First-principles data

yttrium-doped wurtzite AlN (33.3% of cation sites), stress-free, Al₃₂Y₁₆N₄₈ SQS supercell, one configuration / DFT-HSE06 (remark: the same calculation in r2SCAN+rVV10 missed its lab check) / in-plane optical dielectric constant (perpendicular to c) 4.92 / high-frequency relative permittivity ε∞ along c 5.01
wurtzite GaN with 2.08% Li and 4.17% Hf on the cation sublattice, stress-free, Ga₄₅Hf₂LiN₄₈ SQS supercell, one configuration / r2SCAN+rVV10 (remark: this method missed its lab check) / in-plane optical dielectric constant (perpendicular to c) 5.47 / high-frequency relative permittivity ε∞ along c 5.65
lanthanum-doped wurtzite Al₀.₆₇Sc₀.₃₃N (2.08% of cation sites), stress-free, Al₃₁Sc₁₆LaN₄₈ SQS supercell, one configuration / DFT (LDA) (remark: the same calculation in r2SCAN+rVV10 missed its lab check) / in-plane optical dielectric constant (perpendicular to c) 5.53 / high-frequency relative permittivity ε∞ along c 5.77
antimony-doped wurtzite AlN (16.7% of cation sites), stress-free, Al₄₀Sb₈N₄₈ SQS supercell, one configuration / DFT-PBEsol (remark: the same calculation in r2SCAN+rVV10 missed its lab check; the gap is narrow, which makes responses unsure) / in-plane optical dielectric constant (perpendicular to c) 6.97 / high-frequency relative permittivity ε∞ along c 8.29
wurtzite AlN with 16.7% Mg and 16.7% Zr on the cation sublattice, (0001) layer biaxially strained by -3%, one Al₃₂Mg₈Zr₈N₄₈ quasirandom cell, no configurational averaging / r2SCAN+rVV10 (remark: this method missed its lab check) / in-plane optical dielectric constant (perpendicular to c) 4.94 / high-frequency relative permittivity ε∞ along c 5.14
wurtzite Al0.75Sc0.25N with Y on 8.33% of the cation sites, (0001) film at -3% biaxial strain, one quasi-random Al32Sc12Y4N48 cell / r2SCAN+rVV10 (remark: this method missed its lab check) / in-plane optical dielectric constant (perpendicular to c) 5.03 / high-frequency relative permittivity ε∞ along c 5.19
wurtzite AlN with 8.33% Ca and 8.33% Hf on the cation sublattice, (0001) layer biaxially strained by +3%, one Al₄₀Ca₄Hf₄N₄₈ quasirandom cell, no configurational averaging / DFT-r2SCAN (remark: the same calculation in r2SCAN+rVV10 missed its lab check) / in-plane optical dielectric constant (perpendicular to c) 4.65 / high-frequency relative permittivity ε∞ along c 4.86
w-AlN:Sc with Sc at 33.3% of cation sites, filling adjacent (0001) cation layers successively, fully relaxed Al₃₂Sc₁₆N₄₈ supercell / DFT-PBEsol (remark: the same calculation in r2SCAN+rVV10 missed its lab check) / in-plane optical dielectric constant (perpendicular to c) 5.51 / high-frequency relative permittivity ε∞ along c 5.56
gadolinium-doped wurtzite AlN (16.7% of cation sites), (0001) layer biaxially strained by 0%, one Al₄₀Gd₈N₄₈ quasirandom cell, no configurational averaging / DFT (LDA) (remark: the same calculation in r2SCAN+rVV10 missed its lab check) / in-plane optical dielectric constant (perpendicular to c) 5.21 / high-frequency relative permittivity ε∞ along c 5.35
wurtzite GaN with 2.08% Li and 4.17% Si on the cation sublattice, stress-free, Ga₄₅Si₂LiN₄₈ SQS supercell, one configuration / DFT-r2SCAN (remark: the same calculation in r2SCAN+rVV10 missed its lab check) / in-plane optical dielectric constant (perpendicular to c) 5.31 / high-frequency relative permittivity ε∞ along c 5.47
wurtzite AlN with 8.33% In and 8.33% Lu on the cation sublattice, stress-free, Al₄₀In₄Lu₄N₄₈ SQS supercell, one configuration / DFT (LDA) (remark: the same calculation in r2SCAN+rVV10 missed its lab check) / in-plane optical dielectric constant (perpendicular to c) 4.93 / high-frequency relative permittivity ε∞ along c 5.15
gadolinium-doped wurtzite Al₀.₆₇Sc₀.₃₃N (4.17% of cation sites), stress-free, Al₃₀Sc₁₆Gd₂N₄₈ SQS supercell, one configuration / r2SCAN+rVV10 (remark: this method missed its lab check) / in-plane optical dielectric constant (perpendicular to c) 5.13 / high-frequency relative permittivity ε∞ along c 5.34